We ran HSE06@PBE on YLiH2F2 (R3m) and found that its theoretical energy band gap is 4.95 eV. We ran PET-OMAD-S+D3(BJ) (machine-learned potential) on Sb4S3Se3 (Pm) (+2.4% biaxial strain in the (001) plane, other dimensions held) and found that its strain-induced change in total energy is 9.132 meV atom⁻¹ and its mean in-plane stress (negative in compression) is 2.438 GPa.